Simulation summary

[AM05] TiTa2NbO8 (C2/m): volume = 11.4 Å³/atom
[LDA] SnGe2Si3N8 (Pm), V_{N}⁰ (site 1 of 8), 28-site supercell (remark: doubtful: the moment doesn't fit the electron count, so bands are partly filled on this k-mesh): net spin moment of the cell = 0.875 μB, largest spin moment on one atom = 0.484 μB